DFT results

Calculations on a Zn atom (bonded to 4 O at 1.92 to 2.04 Å) in amorphous In-Zn oxide (In:Zn = 1:2) (defect-free, quenched sample 5) with r2SCAN with semicore states (remark: such values missed their lab check; a learned potential made the glass) yield a ⁶⁷Zn NQCC (C_Q) of 19.7 MHz.
With DFT-r2SCAN, we obtain for wurtzite ZnO doped with 8.33% Cd on the cation sites ((0001) epitaxial film, -1% biaxial strain, alloy modeled by one Zn44Cd4O48 SQS, polarization reversal of 48 formula units along the lowest path found without constraints) (remark: not checked against measurements) a ΔEsw (switching barrier) of 61.6 meV per formula unit.
Calculations on the reaction hfac* → CF2C(O)CHC(CF3)O* + F* on Al/Cu-terminated η2-CuAl(001) (axes b < c < a) (hfac: hexafluoroacetylacetonate) with RPBE//rev-vdW-DF2 (remark: not checked against measurements) yield a ΔEr (each adsorbed species calculated separately) of -2.03 eV.
Calculations on a Ga vacancy near the interface of Si3N4 on the polar faces of Al0.25Ga0.75N (3.2 Å into the Al0.25Ga0.75N from interface 1, the metal face, (0001), of Al0.25Ga0.75N against Si3N4, at a site bonded to 4 N) with DFT-HSE06 (remark: one site in one model; this method missed its lab check) yield a vertical CTL from q = -2 to q = -3 with respect to the Al0.25Ga0.75N VBM of 3.10 eV, an ionic relaxation energy in charge state -3 after a vertical transition from charge state -2 of 0.73 eV, a vertical CTL from q = -3 to q = -2 with respect to the Al0.25Ga0.75N VBM of 1.79 eV, an ionic relaxation energy in charge state -2 after a vertical transition from charge state -3 of 0.58 eV and a ΔQ (-2/-3) of 2.0 amu^½ Å.
Calculations on Tc_In in cubic indium monophosphide (#216) (μ_tot(q = +1) = 1 μB, μ_tot(q = 0) = 0 μB) with DD-r2SCAN (remark: such values missed their lab check) yield a vertical PL energy, conduction band electron captured by the defect at q = +1 of 0.91 eV, a vertical photoionisation energy for electron release from charge state 0 of 1.11 eV, a vertical photoluminescence energy for hole capture at charge 0 of 0.37 eV and a vertical optical transition energy for hole ionization at q = +1 of 0.56 eV.
Calculations on P_i diffusion in IrSi (iridium monosilicide) (#62) (stable configuration: substitutional P on the Si sublattice plus the ejected Si atom) with DFT-r2SCAN (remark: not checked against measurements; the lowest interstitial has a host atom off its site, which may take a high barrier to reach; in the undisturbed crystal it would dissolve less, bind to vacancies more strongly and perhaps move faster; one hop wasn't confirmed by a DFT saddle, so a barrier may be higher) yield an Em (3D diffusion, without ZPE) of 1.73 eV and a ZPE-corrected migration barrier for 3D diffusion of 1.72 eV.
With DD-PBE0 on r2SCAN geometries, we obtain for an Cr-atom interstitial in amorphous SiCN:H film material with hydrogen concentration of 39 at.% (defect charge +2, EF at mid-gap, mean over cells (lowest-energy site in each)) (remark: not checked against measurements; the glass is a bond-switching model; the glass settled further in some cells) a dissolution energy with respect to a free Cr atom of -0.36 eV.
With r2SCAN with half a core hole, we obtain for an O atom (neighbours Ga at 1.96 Å (which has 5 O), In at 2.11 Å (6 O), In at 2.19 Å (6 O), In at 2.27 Å (5 O); 2.09 Å from the defect) at an O vacancy (charge 0; the missing O was bonded to 2 In and 2 Ga; nearest metals Ga at 1.3 Å, In at 1.9 Å, In at 2.2 Å, Ga at 2.6 Å and Ga at 3.6 Å) in In-Ga-O in the amorphous phase (In:Ga at. ratio 1:1) (convolved with a 1 eV broadening function, energies calibrated on the observed peak of ZnO) (remark: not checked against measurements; a learned potential made the glass) an oxygen K-edge photoabsorption cross section at peak 1 of 3 of 1.02 Mb, an O K-edge XANES peak height (absolute cross section, 2nd of 3 peaks) of 0.88 Mb and an O K-edge NEXAFS cross section at the 3rd of 3 maxima of 0.90 Mb.
Calculations on Pt_Si in 4H-carborundum (4H polytype, charge -2, spin 1, on the hexagonal site of Si, about C3v symmetry, nucleus: C with 3 Si at 1.80 to 1.81 Å and 1 Pt at 2.13 Å, 2.13 Å from the atom with the most spin) with PBEsol on HSE06 geometries (remark: the ground state is unsure; a mean over unlike nuclei or directions) yield an A_iso(¹³C) of -3.06 MHz, a b(¹³C) (where A∥ = a + 2b) of -0.13 MHz and a net spin within the atom's Voronoi cell of 0.053 electrons.
Calculations on V_O with added N near the a-SiO2/a-InGaZnO4 interface (1.3 Å deep in a-InGaZnO4, measured from interface 1) with HISS (remark: one site in one model; a lower structure may be missing; the passivant doesn't stay bonded at the defect; includes a wider rearrangement of the stack; an unsure charge correction; not checked against measurements) yield an energy required to remove the N atom to a free atom, with the Fermi level at the VBM of amorphous InGaZnO4 of 9.52 eV and a detachment energy of nitrogen as a free atom when the Fermi level lies at midgap of amorphous InGaZnO4 of 4.20 eV.
With HSE06-D3(BJ)//r2SCAN+rVV10, we obtain for the etch step (*N)2(*NH)SiF + HF(g) + HF(g) → (*N)2SiF2···*NH2 + HF(g) (HF adding across the Si-N back bond (to *NH), with a second HF as the proton's relay) on β-Si3N4(0001) with a NH2 coverage of 6.0 nm⁻² and a NH coverage of 6.0 nm⁻² (A = 1.50 nm² per surface cell) (remark: r2SCAN+rVV10 missed its lab check on barriers; a higher saddle may lie on the way) an activation barrier relative to the adsorbed state of 1.20 eV, a ΔETS (relative to the separated reactants) of -0.38 eV, a reverse reaction barrier with an intermediate as the initial state of 0.19 eV and a max_(i<j) (Ej − Ei) along the reaction path, including desorption of 1.77 eV.
With HSE06 ΔSCF, we obtain for a Ga atom (bonded to 3 N at 1.86 to 1.87 Å; 2.4 Å from the defect's centre; 3.4 Å into the Al0.25Ga0.75N from the interface at the N face (000-1) of GaN) at an N vacancy (charge +3; 4.1 Å into the Al0.25Ga0.75N from the interface at the N face (000-1) of GaN) in a stack of Al0.25Ga0.75N/GaN(0001) with the Al0.25Ga0.75N coherently strained to the substrate (remark: atoms' shifts narrowly missed their lab check; one small model of the interface; the alloy is an ordered stand-in; includes this model's interface dipole) a Ga 2p XPS chemical shift relative to the average binding energy inside defect-free GaN of 2.03 eV.
With DFT-HSE06, we obtain for the Zr_Hf–Si_Hf complex in monoclinic hafnium(IV) oxide (#14) (charge -1, spin 1/2, about C1 symmetry, nucleus: O with 3 Hf at 2.07 to 2.13 Å, 2.75 Å from the atom with the most spin) a ¹⁷O A-tensor eigenvalue of smallest magnitude of -41.6 MHz, a ¹⁷O HFC principal value Aii (second largest in magnitude) of -41.8 MHz, a largest-magnitude principal value of the ¹⁷O hyperfine tensor of -56.2 MHz and a core-polarization contribution to the ¹⁷O isotropic hyperfine coupling constant of 3.07 MHz.
Calculations on the reaction O-AlMe2* + H2O2 → O-AlMe(OOH)* + CH4 (co-reactant's ligand exchange; following O-H* + AlMe3 → O-AlMe2* + CH4; the grafted Al is bonded to one O and one OH of the surface) on (101) surface of α-cristobalite SiO2 with 4.9 Q³ silanols per nm² (lateral cell size 1.63 nm²) with rev-vdW-DF2//r2SCAN+rVV10 (remark: not checked against measurements) yield a pre-reaction adsorption energy (negative = energetically favorable) of -0.82 eV, a reaction energy with reactants and products at infinite separation of -1.32 eV, a reaction energy at the best site found, after byproduct desorption and relative to the separated reactants of -1.77 eV and a relative energy of the adsorbed product state before desorption (separated reactants = 0) of -1.14 eV.
Calculations on the transition state for diffusion of O into the Ru/Si-terminated CsCl-type RuSi(110) surface (the most weakly bound atom of an adsorbed layer of 9.6 O atoms/nm² (7 per cell), with the others left on the surface, between its most stable site on the surface and that up to 2.15 Å deep) with rev-vdW-DF2 (remark: the layer reconstructs the surface, and other reconstructions may be lower; a whole plane shifted sideways, so it may depend on the slab's size; the saddle leads to a state with another adatom moved) yield a maximum displacement d_max of any host atom in response to all O in the supercell of 1.73 Å and a host-lattice strain energy per cell due to all O atoms of 6.22 eV.
With HSE06 ΔSCF on r2SCAN geometries, we obtain for the Si_B–C_B complex in BN (boron nitride) (#216) (charge 0, atom: N with 1 C at 1.53 Å, 2 B at 1.53 Å and 1 Si at 1.70 Å, 1.5 Å from the defect) (remark: such values missed their lab check) a N 1s binding energy shift with respect to the pristine bulk of 0.38 eV.
With PBEsol ΔSCF on r2SCAN+rVV10 geometries, we obtain for a C atom (bonded to N and 3 C; one of 2 alike) of intact adsorbed SiH2(NHtBu)2 on bare cubic TaN(100), distorted (coverage 0.65 per nm²) (remark: not checked against measurements; the thin slab distorts; the surface is metastable, as it has a lower form; the slab is probably too thin, so it may be 0.4 eV off; the hole is probably overscreened in this small cell) a core-level C 1s binding-energy shift (relative to C bonded to N and 3 C in gaseous SiH2(NHtBu)2, after adding the adsorbate-free surface's work function) of -0.49 eV.
With DFT-r2SCAN, we obtain for an H atom (of a hydroxyl; nearest O at 0.977 and 1.74 Å; its O has Zn at 1.92 Å (which has 3 O), Zn at 1.96 Å (4 O), Zn at 2.38 Å (6 O)) at interstitial H (charge -1; as a hydroxyl; nearest metals Zn at 2.4 Å, Zn at 2.5 Å, Ga at 2.6 Å, Ga at 2.7 Å and Zn at 2.7 Å) in Ga-Zn-O in the amorphous phase (Ga:Zn at. ratio 1:1) (remark: such values missed their lab check, which had only other elements; a learned potential made the glass; metals trap two of the electrons; includes a lasting rearrangement of the glass) a ²H quadrupole coupling constant C_Q of 0.248 MHz and an EFG tensor asymmetry of 0.04.
With r2SCAN-D4/SMD//B3LYP-D4, we obtain for the aqueous cleavage of the Si-Ge bond of SiF3-Ge(GeH3)3 (a cluster model of SiGe) by HF (3 further explicit waters, etchant at 1 mol/L, associative path) (remark: this method missed its lab check) a Gibbs free energy of the reactant complex relative to the separated reactants at 25 °C of 31.5 kJ mol⁻¹, a ΔG(INT1, adduct) at 25 °C relative to separated reactants of 5.9 kJ mol⁻¹, a Gibbs free energy of TS2 (Si–Ge bond cleavage) relative to the separated reactants at 25 °C of 63.8 kJ mol⁻¹, a G(INT2) − G(separated reactants) at 25 °C (bond broken, new group on the center) of 55.0 kJ mol⁻¹, a G(TS3) − ΣG(isolated reactants) for Si–O bond making with H transfer at 25 °C of 52.1 kJ mol⁻¹ and a free energy of the product complex with respect to the isolated reactants at 25 °C of -71.0 kJ mol⁻¹.
With PBEsol on r2SCAN+rVV10 geometries, we obtain for a free-standing (0001) film of 7 cation layers cut from wurtzite (P63mc) AlN (2×2 cell, with 3 × (OH⁻ added on the positive face and H⁺ added on the negative face), doped with 1 In for Al per 33 Å² cell, dopants in the middle layers) (remark: not checked against measurements) a solution energy (taking up wurtzite InN and giving off wurtzite AlN) of 0.715 eV per In.
Calculations on the gas-phase formation of NiH2 and SiH3Cl from NiHCl and SiH4 via ligand exchange with ωB97M-V//ωB97X-D3(BJ) (remark: not checked against measurements; a ground state's spin is unsure) yield a ΔH_rxn at 298 K of 60.5 kJ mol⁻¹, a Gibbs free energy of the products relative to the reactants at 100 °C and 1 bar of 59.8 kJ mol⁻¹, a Gibbs free energy of the products relative to the reactants at 200 °C and 1 bar of 59.6 kJ mol⁻¹, a Gibbs free energy of the products relative to the reactants at 300 °C and 1 bar of 59.3 kJ mol⁻¹ and a Gibbs free energy of the products relative to the reactants at 400 °C and 1 bar of 59.0 kJ mol⁻¹.
With PBEsol on r2SCAN geometries, we obtain for Re_i in TaSi2 (tantalum disilicide) (#180) (remark: not checked against measurements) a solution energy of Re relative to bulk Re of 4.39 eV.
Calculations on the Sc_Hf–C_O complex in ordered Hf0.5Zr0.5O2 (#7) (polar orthorhombic phase, Hf and Zr in alternate (001) planes, charge +2, spin 1/2, on the O site with 1 Hf and 2 Zr at a mean 2.11 Å, about C1 symmetry, nucleus: Sc with 6 O at 2.04 to 2.17 Å and 1 C at 2.26 Å, part of the defect, 2.26 Å from the atom with the most spin) with DFT-HSE06 (remark: transition-metal guests' couplings missed their lab check) yield a smallest-magnitude principal value of the ⁴⁵Sc hyperfine tensor of 0.44 MHz, an intermediate-magnitude principal value of the ⁴⁵Sc hyperfine tensor of -5.79 MHz, an eigenvalue of the hyperfine matrix A(⁴⁵Sc) with the largest absolute value of 37.2 MHz and a ⁴⁵Sc hyperfine A_iso (core-polarization term) of -11.9 MHz.
With DFT-HSE06, we obtain for the N_O–Ga_Al complex in theta-aluminum(III) oxide (#12) (charge 0, spin 1/2, on the Al site with 4 O at a mean 1.77 Å and the O site with 3 Al at a mean 1.79 Å, about C1 symmetry, nucleus: Al with 3 O at 1.75 to 1.79 Å and 1 N at 1.82 Å, 1.82 Å from the atom with the most spin) (remark: the isotropic part lacks core polarization) an a_iso(²⁷Al) of -34.0 MHz and a ²⁷Al anisotropic hyperfine constant b (A∥ = a + 2b) of -0.82 MHz.